Calculated properties

Formula  Symmetry  Case  Functional  Remark  Average electron effective mass [mₑ]
AsNbO$_4$  #33  +0.8% [001] uniaxial strain  GGA-PBE  -  2.82
ordered Mg$_{0.1}$Cd$_{0.1}$Zn$_{0.8}$O  #156  uniaxial strain ∥ [1-100]: +2%, transverse dimensions constant  GGA-PBEsol  doubtful: the gap is so narrow that the bands may be inverted  0.14
InGaAl4As6  C222, #21  +1.2% (001) biaxial strain  r²SCAN  -  0.11
ordered LiTa$_{0.5}$Nb$_{0.5}$O$_3$  #5  -  GGA-PBEsol  -  1.68
cubic CsPbBr3  Pm-3m  -  GGA-PBE  -  0.23
ordered Na$_{0.5}$Li$_{0.5}$AlO$_2$  #12  -  revPBE  -  0.45
InBN$_2$  #25  -  r2SCAN+rVV10  -  0.24
SnSSe  -  two-dimensional crystal, +0.8% in-plane biaxial strain  GGA-PBE  -  0.35
InGaAl4N6  Cm  -2.25% uniaxial strain along [010]  GGA-PBEsol  -  0.25
beryllium zinc sulfide BeZnS$_2$  #156  -  GGA-PBEsol  -  0.46
ordered Hf$_{0.25}$Ti$_{0.75}$O$_2$  #71  -  r²SCAN  doubtful  1.11
TaSbO5  P2/m  -  LDA  -  0.42
indium scandium oxide InScO$_3$  #12  -  GGA-PBE  -  0.42
ScYN2  P2/m  -  r²SCAN  doubtful  0.21
K$_2$Na$_2$H$_4$SeS$_3$  #8  [100]–[010] shear strain: +6.75%  GGA-PBE  -  0.36
macedonite (PbTiO$_3$)  -  -1.6% isotropic strain within the (110) plane  mBJ  doubtful  1.01
Pb$_2$SbTaO$_6$  #38  -  LDA  -  0.55
ordered Hg$_{0.2}$Zn$_{0.8}$S  #119  -  GGA-PBEsol  -  0.12
ordered LiTa$_{0.5}$Nb$_{0.5}$S$_3$  #146  biaxially strained by +2% in the (0001) plane, cell otherwise fixed  GGA-PBE  -  0.60
Zn$_6$S$_2$Se$_3$Te  #156  [0001]–[1-100] shear strain: +4.5%  GGA-PBEsol  doubtful: the gap is so narrow that the bands may be inverted  0.11
ZrNBr  #59  cell parameters taken from ZrNI  PBE+D3(BJ)  -  0.44
ordered Sn$_{1.5}$GeSi$_{0.5}$N$_4$  #6  -  r²SCAN  -  0.21
ordered Ba$_{0.5}$Ca$_{0.5}$HfO$_3$  #123  -  GGA-PBEsol  -  0.47
HfSiO4  Fmmm  -1.6% uniaxial strain along [010]  GGA-PBEsol  -  0.77